{"formula": "N in place of O at the head-to-tail 90° domain wall on (011) in polar orthorhombic (Pca21) Hf0.5Zr0.5O2", "case": "a twin that exchanges b and c, by the operation (a,c,b), cations ordered in planes that alternate along a, charge -1, defect at (0.25, 0.75, 0.75) of the non-polar parent's cell, 3-fold O site, one defect per 75 Å² of wall, wall moving with oxygen staying in its cation tetrahedron", "xc": "r²SCAN on r²SCAN+rVV10 geometries", "remark": "not checked against measurements", "energy barrier for moving the defect-free domain wall over the same wall area [eV]": 0.054}